First-principles data

- SiO2 (amorphous, surface OH: 4.1 nm⁻²), band of the bend of OH bonded to Si (mixed with the twist of CH2 bonded to C and N; the highest in wavenumber of 3 such; one mode per cell) at the reacting site after the step O-H* + SiMe3(NC4H8) → O-SiMe2(NC4H8)* + CH4, simulation cell of 1.5 nm²: r2SCAN+rVV10 (remark: one small patch, and a learned potential made the glass; the product may have lower forms) band composition (share of the assigned motion) 62 %
- InGaZnO4 (amorphous, surface OH: 6.9 nm⁻²), band of the bend of OH bonded to Ga (one mode per cell) at the reacting site after the step O-SiH3* + H2O → O-SiH2(OH)* + H2 (earlier: SiH3(NiPr2) binds at O-H and loses NiPr2 as HNiPr2), simulation cell of 1.2 nm²: r2SCAN+rVV10 (remark: one small patch, and a learned potential made the glass; the product may have lower forms) band composition (share of the assigned motion) 79 %
- otherwise H-covered Si(001)-2×1, band of the Ge-Si stretch of SiH3 bonded to Ge (mixed with the motion of the slab's own bonds; one mode per cell) at the reacting site after the step SiH3CH3(g) → SiH3* + CH3* (at the two atoms of one dimer (bare Si and bare Ge)), 2.4 nm² cell: r2SCAN+rVV10 (remark: the product may have lower forms; less sure, as it couples to atoms that were held) band composition (share of the assigned motion) 68 %
- clean Ru(0001), band of the twist of CH2 bonded to O and Ru (mixed with the rock of CH2 bonded to O and Ru; one mode per cell) at the reacting site after the step OMe* → H2C=O* + H* (earlier: OMe is adsorbed alone), simulation cell of 1.0 nm²: r2SCAN+rVV10 (remark: the product may have lower forms) band composition (share of the assigned motion) 64 %